Task: estimate the PBEsol+SOC result for URuB4 in Cmmm.
Answer: calculated band gap 0.00 eV

Q: What does DFT (r2SCAN) give for the (110) surface of La3ZnIn2 in P4/mmm (5.3 Å film)?
A: The work function is 2.90 eV.